DFT results

| Formula | Symmetry | Case | Method | Remark | Relative energy (lowest-energy step site set to zero) [eV] |
|---|---|---|---|---|---|
| hexagonal Ru | P6₃/mmc | atomic chlorine adsorbed on the (0001) surface, non-reconstructed (011̄9) vicinal with terraces of mean width 10.5 Å bounded alternately by A and B steps, Cl decorating the close-packed A step (square-faceted riser) at a line density of 1 per 8.1 Å, hcp hollow site with 2 step-edge and 1 terrace Ru neighbors | GGA-PBEsol | not checked against measurements; on a coarse k-mesh; may be a saddle | 0.18 |
| Cu | Fm-3m | adsorbed atomic Cl on the (100) surface, unreconstructed, with the step along [011], on the vicinal (9 -1 1) surface with terraces 11.4 Å wide, one Cl per 7.6 Å of step, with Cl at the step, bonded to 1 Cu of the step's edge | GGA-PBEsol | not checked against measurements; on a coarse k-mesh; may be a saddle | 0.53 |